DFT results

- Li2TeS3 (space group #14): r²SCAN modulus of rigidity 19 GPa, tensile modulus 46 GPa
- Sb4S5Cl2 (space group #62): r2SCAN+rVV10 modulus of rigidity 13 GPa, tensile modulus 32 GPa
- Zr4PbC3 (space group #166): r²SCAN modulus of rigidity 91 GPa, tensile modulus 229 GPa
- Ni2PdP (space group #63): r²SCAN modulus of rigidity 68 GPa, tensile modulus 182 GPa
- ZrMn6GaSn5 (space group #187): r²SCAN modulus of rigidity 55 GPa, tensile modulus 131 GPa
- BaCa2P2 (space group #164): r²SCAN modulus of rigidity 24 GPa, tensile modulus 61 GPa
- Ba3Ga4 (space group #71): r²SCAN modulus of rigidity 14 GPa, tensile modulus 36 GPa
- Rb3Ga2As2 (space group #71): r²SCAN modulus of rigidity 10.1 GPa, tensile modulus 27 GPa
- CaTi2O4-type iron(II,III) oxide: r2SCAN+U modulus of rigidity 80 GPa, tensile modulus 211 GPa [measured: Fe3O4 (cubic, Fd-3m): Young's modulus 230 GPa (polycrystal, 293 K, isotropic average from single-crystal data); Fe3O4 (magnetite, inverse spinel, Fd-3m): shear modulus 60.3 GPa (single crystal, VRH average from single-crystal constants, GHz ultrasonic interferometry)]
- Ag2BeSiS4 (space group #7): r²SCAN modulus of rigidity 25 GPa, tensile modulus 67 GPa
- As2Cl (space group #12): r2SCAN+rVV10 modulus of rigidity 12 GPa, tensile modulus 30 GPa
- BaEr2NiO5 (space group #71): r2SCAN+U modulus of rigidity 81 GPa, tensile modulus 206 GPa